When N substituting for O (next to 6 Mg) in Mg6MnFeO8 (P4/mmm) (1 in 16) is calculated with DFT (r2SCAN), the electronic density of states near the Fermi level (within about 0.4 eV) is 0.088 states/eV per atom, the degree of spin polarisation around E_F is 99.39 %, the total magnetization of the cell is 1 μB and the highest spin moment of any atom is 4.225 μB.
When PdPt₃ (0001) (P6₃/mmc, #194) (9.3 Å film) is calculated with v2-sregTM, the work function φ is 5.6 eV.
When a neutral Pd vacancy defect (next to 11 Au and 1 Pd) in Au₁₃Pd₃ (Amm2, #38) (32-atom cell) is calculated with DFT-PBEsol, the electronic density of states near the Fermi level (within about 0.4 eV) is 0.317 states/eV per atom.
When Nb₂La₂O₅S₂ (I4/mmm, #139) is calculated with SevenNet-0 (machine-learned potential), the C44 is 18.48 GPa and the ν_VRH is 0.352.
When Sn incorporated on the Ge sublattice in Sc₄Ge₃ (I4̄3d, #220) (8.33% Sn) is calculated with HISS, the electronic density of states near the Fermi level (within about 0.4 eV) is 0.372 states/eV per atom.
When Ir₆TiHf₃Sc₄ (Cm, #8) is calculated with DFT (r2SCAN), the E_form is -1.0 eV/atom.
We ran DFT (r2SCAN) on Ca3YAu4 (Im-3m) and found that its lattice parameter a is 7.182 Å.
When GaCu₂BSeS₃ (Cc, #9) is calculated with DFT-PBEsol, the enthalpy of mixing ΔH_mix from the Ama2 end members Cu₂GaBSe₄ and Cu₂GaBS₄ is 3.96 meV atom⁻¹.